Calculations on the reaction CCHCHCCHC* → CHCCHCHC* + C* on Ir(111) with harmonic transition-state theory on optB88-vdW//rev-vdW-DF2 (remark: the same calculation in rev-vdW-DF2 missed its lab check on barriers) yield a log10 of the forward rate constant in s⁻¹ (200 °C) of -0.1, a log10 of the forward rate constant in s⁻¹ (300 °C) of 2.2, a log10 of the forward rate constant in s⁻¹ (400 °C) of 3.9 and a log10 of the backward rate constant in s⁻¹ (300 °C, per site at unit coverages) of 3.5.

Calculations on the gas-phase dissociative ionization e⁻ + GeMe3(NC4H8) → GeMe3⁺ + NC4H8 + 2 e⁻ (ligand: pyrrolidino) with B2GP-PLYP-D3(BJ)//ωB97X-D3(BJ) (remark: not checked against measurements) yield a thermochemical threshold energy at 0 K of 9.54 eV.

With r2SCAN on r2SCAN+rVV10 geometries, we obtain for a C atom (in a molecule with no bond to the surface; bonded to H, 2 C and Co; one of 5 alike) of intact adsorbed CoCp(CO)2 on α-cristobalite SiO2(101) with 4.9 single silanols per nm² (coverage 0.61 per nm²) a Bader charge of C (ground state) of -0.07 e, a Bader charge of C (with the core hole, counting its charge) of -1.22 e, an adsorbate's gain of Bader electrons with the core hole (which overstates the charge transfer) of 0.06 and a range of the initial-state C 1s shifts over the like atoms (highest less lowest) of 0.31 eV.

With PBE0-D3(BJ)//ωB97X-D3(BJ), we obtain for the gas-phase dissociation GeMe3(CH2tBu) → GeMe2(CH2tBu) + CH3 (remark: not checked against measurements) a bond dissociation energy at 0 K of 3.27 eV.

With harmonic transition-state theory on rev-vdW-DF2, we obtain for the step in which adsorbed CHCHCHCHCH and adsorbed O react to give adsorbed CHCHCHCHC and adsorbed OH on W(110) (remark: this method missed its lab check on barriers) a log10 of the forward rate constant in s⁻¹ (200 °C, per site at unit coverages) of 1.1, a log10 of the forward rate constant in s⁻¹ (300 °C, per site at unit coverages) of 3.2, a log10 of the forward rate constant in s⁻¹ (400 °C, per site at unit coverages) of 4.7 and a log10 of the backward rate constant in s⁻¹ (300 °C, per site at unit coverages) of 9.5.

With r2SCAN+rVV10, we obtain for a rutile-based superlattice of TiO₂ and HfO₂ layered parallel to the (100) plane (m = 3 and n = 3 cation layers, stress σ = 0, P2) (remark: not checked against measurements) an effective coordination number of Hf of 6, a largest displacement of Hf from its ideal site of 0.15 Å and a largest displacement of O from its ideal site of 0.19 Å.

Calculations on CCC* → C2* + C* on Si-terminated PtSi(011) (b < a < c setting) with optB88-vdW//rev-vdW-DF2 (remark: the same calculation in rev-vdW-DF2 missed its lab check; the surface itself rearranges; the barrier may be too low, as DFT didn't follow the whole path) yield an activation barrier from the adsorbed reactant of 2.62 eV.

With ωB97M-V//ωB97X-D3(BJ), we obtain for the ReO⁻ + NH₂ dissociation channel of gas-phase ReO(NH₂)⁻ (remark: not checked against measurements; a ground state's spin is unsure) a dissociation energy at 0 K of 4.00 eV.

Calculations on the reaction O-H* + ZrCl4 → O-ZrCl3* + HCl (first ligand exchange) on amorphous HfO₂ surface with an OH density of 6.7 nm⁻² (1.19 nm² simulation cell) with r2SCAN+rVV10 (remark: one patch of a glass that a learned potential made) yield a zero-point correction to the adsorption energy before reaction of 0.02 eV and a zero-point correction to the reaction energy (from the separated reactants to the separated products) of -0.12 eV.

With DFT-HSE06, we obtain for Ta at an interstitial site (Taᵢ) in alpha-aluminum(III) oxide (remark: a lower state may be missing; spin-orbit coupling matters here, and is left out; less sure for a partly filled d or f shell; the host's gap may be too narrow; this method missed its lab check) a transition level above valence band (-2/-3) of 7.71 eV and a transition level below conduction band (-2/-3) of 0.40 eV.

Calculations on the reaction iPr-dad* → CH3CH(CH3)NCHCNCH(CH3)CH3* + H* on Co/Si-terminated CoSi(100) (iPr-dad: 1,4-diisopropyl-1,4-diazabutadiene) with optB88-vdW//rev-vdW-DF2 (remark: not checked against measurements) yield a reaction energy (each species adsorbed separately) of -0.20 eV.

Calculations on pinacolborane adsorbed on amorphous Si3N4 with 4.3 NH2 and 4.3 NH per nm² (1.16 nm² cell) with HSE06-D3(BJ)//r2SCAN+rVV10 (remark: not checked against measurements; one patch of a glass that a learned potential made; the slab has a lower form) yield a molecular adsorption energy (negative if bound) of -1.01 eV.

Calculations on an In atom (bonded to 7 O at 2.07 to 2.46 Å) in amorphous InGaO_x (In/Ga = 2/1) (quenched structure 2, no defects) with r2SCAN with semicore states (remark: such values missed their lab check, which had only other elements; a learned potential made the glass) yield a quadrupole coupling C_Q of ¹¹⁵In of -298 MHz.

Calculations on ion-pair production in the gas phase (e + FeBr(CO)₄ → CO⁺ + FeBr(CO)₃⁻ + e) with B2GP-PLYP-D3(BJ)//ωB97X-D3(BJ) (remark: not checked against measurements; the double hybrid and the other functionals disagree; spin-contaminated) yield a thermochemical threshold energy at 0 K of 13.30 eV.

Calculations on an interstitial O2 molecule in amorphous In-Ga-Zn oxide (In:Ga:Zn = 10:1:1) (at a site beside a void where it rests at charge 0 as a triplet O2 molecule, with O bonded to no metal, and O bonded to no metal, Fermi level at the conduction band minimum, against O2 gas) with DFT-HSE06 (remark: a learned potential made the glass; not checked against measurements, and a related check on crystals missed; without dispersion; one site in one model) yield a formation energy (charge 0) of 1.01 eV and a formation energy (charge -1) of 0.68 eV.

With DFT-r2SCAN, we obtain for a Ga atom (bonded to 5 O; 3.85 Å from the defect) at an O vacancy holding two H (charge +2; as one H on metal and a hydroxyl; the missing O was bonded to 2 In, 1 Ga and 1 Zn; nearest metals Ga at 2.0 Å, In at 2.2 Å, Zn at 2.5 Å, In at 2.5 Å and Zn at 3.2 Å) in amorphous InGaZnO₄ (remark: such values missed their lab check; a learned potential made the glass) a quadrupole coupling C_Q of ⁷¹Ga of -15.6 MHz and a field-gradient asymmetry η of 0.24.